DFT results

At the RPBE//rev-vdW-DF2 level, the reaction Ti(N(CH3)2)2Cl2* → Ti(N(CH3)2)2Cl* + Cl* on Al-terminated γ-TiAl(110) precovered with 3.7 CH3CH(CH2)CH3 per nm² (slab area 1.37 × 10⁻¹⁴ cm² per cell) (remark: the surface itself rearranges; may include the slab's own magnetism; the layer rearranges into a higher form than its reference, and a lower one may exist; may include a further rebuilding of the surface; getting through the layer probably has a higher barrier; it binds differently on the clean surface) shows an E_TS(covered) − E_TS(clean), both relative to the gas phase of 4.64 eV. According to RPBE//rev-vdW-DF2, the Ir(acac)(CO)₂* → Ir(CO)₂* + acac* step on Ir(111) with 5.6 CO per 100 Å² preadsorbed (1.61 nm² cell, acac: acetylacetonate) (remark: DFT didn't follow the whole path; it binds differently on the clean surface) has an E_TS(covered) − E_TS(clean), both relative to the gas phase of 1.72 eV. According to rev-vdW-DF2, the reaction Mo(C6H6)(CO)3* → Mo(C6H6)(CO)2* + CO* on Mo(110) precovered with 1.7 C6H6 per nm² (1.75 nm² cell) (remark: this method missed its lab check on clean surfaces' barriers; the barrier may be too high, as the path starts above the reactants' lowest state; the clean surface's value is doubtful) has an E_TS(covered) − E_TS(clean), both relative to the gas phase of 0.15 eV. According to RPBE//rev-vdW-DF2, the splitting of surface-bound HCOOH into surface-bound CHOH and O on the rhodium (211) surface already carrying 1.7 ethylcyclopentadienyl ligands per square nanometer (slab area 1.78 × 10⁻¹⁴ cm² per cell) (remark: the clean surface's cell may differ in width) has an E_TS(covered) − E_TS(clean), both relative to the gas phase of 0.09 eV. According to RPBE//rev-vdW-DF2, the splitting of surface-bound Si₃H₈ into surface-bound SiH₃SiH₂SiH₂ and one hydrogen adatom on the Si termination of C54-TiSi₂(111) precovered with CH₃CH(CH₃)O at an areal density of 4.4 nm⁻² (slab area 1.36 × 10⁻¹⁴ cm² per cell) (remark: the layer has a lower arrangement that the search missed; the saddle has no imaginary mode on a rigid slab; the surface itself rearranges; counts from the reactant's rearranged layer; the top may be too high, as its layer is in a higher form than the reactant's; the search may have missed a lower arrangement of the layer; the barrier may be too low, as DFT didn't follow the whole path; it binds differently on the clean surface) has an E_TS(covered) − E_TS(clean), both relative to the gas phase of 3.02 eV. According to rev-vdW-DF2, the bond-breaking step CH₃OH* → CH₃* + OH* on Ru(10-15) with a pre-adsorbed (Cp) layer of 1.8 nm⁻² (slab area 1.69 × 10⁻¹⁴ cm² per cell) (remark: this method missed its lab check on clean surfaces' barriers; the clean surface was searched harder than the layer; the clean surface's cell may differ in width) has an E_TS(covered) − E_TS(clean), both relative to the gas phase of 0.46 eV. According to rev-vdW-DF2, the Si₃H₈* → SiH₃SiH₂SiH₂* + H* step on Co/Si-terminated CoSi(100) carrying 0.6 preadsorbed 1,4-diisopropyl-1,4-diazabutadiene (iPr-dad) ligands per nm² (1.56 nm² cell, iPr-dad: 1,4-diisopropyl-1,4-diazabutadiene) (remark: this method missed its lab check on clean surfaces' barriers; the clean surface's value is doubtful; the clean surface's cell may differ in width) has an E_TS(covered) − E_TS(clean), both relative to the gas phase of 0.10 eV. At the r2SCAN+rVV10//rev-vdW-DF2 level, the dissociation of adsorbed SiH₃CH₃ into adsorbed CH₃ and SiH₃ on Si-terminated TaSi₂(10-12) with 15.7 preadsorbed F atoms per nm² (slab area 1.53 × 10⁻¹⁴ cm² per cell) (remark: the same calculation in rev-vdW-DF2 missed its lab check on clean surfaces' barriers; the layer has a lower arrangement that the search missed; the barrier may be too high, as the path starts above the reactants' lowest state; the surface itself rearranges; counts from the reactant's rearranged layer; the top may be too high, as its layer is in a higher form than the reactant's; the search may have missed a lower arrangement of the layer; may include a further rebuilding of the surface; the clean surface's value is doubtful) shows an E_TS(covered) − E_TS(clean), both relative to the gas phase of 0.88 eV. At the RPBE//rev-vdW-DF2 level, the reaction Co(acac)3* → Co(CH3C(O)CHC(CH2)O)(acac)2* + H* on Si-terminated CoSi2(111) precovered with 2.0 N(CH3)2 per nm² (1.49 nm² cell, acac: acetylacetonate) (remark: it binds differently on the clean surface) shows an E_TS(covered) − E_TS(clean), both relative to the gas phase of 0.89 eV. At the rev-vdW-DF2 level, the elementary step AlH(CH₃)₂* → Al(CH₃)₂* + H* on the Al-terminated (001) surface of θ-phase CuAl₂ at a preadsorbed I coverage of 6.8 nm⁻² (slab area 1.46 × 10⁻¹⁴ cm² per cell) (remark: this method missed its lab check on clean surfaces' barriers; the surface itself rearranges; the layer rearranges into a higher form than its reference, and a lower one may exist; it binds differently on the clean surface) shows an E_TS(covered) − E_TS(clean), both relative to the gas phase of 0.70 eV. At the RPBE//rev-vdW-DF2 level, the reaction SiH2Cl2* → SiHCl2* + H* on Si-terminated IrSi(011) (axes b < a < c) precovered with 10.2 F per nm² (1.57 nm² cell) (remark: the layer has a lower arrangement that the search missed; the surface itself rearranges; counts from the reactant's rearranged layer; the search may have missed a lower arrangement of the layer; may include a further rebuilding of the surface; it binds differently on the clean surface) shows an E_TS(covered) − E_TS(clean), both relative to the gas phase of 1.19 eV.